r2SCAN meta-GGA predicts that MgNbN2 (I4_1/amd) has a C11 of 556 GPa, a C12 of 144 GPa, a C13 of 108 GPa, a C33 of 435 GPa, a C44 of 160 GPa and a C66 of 202 GPa.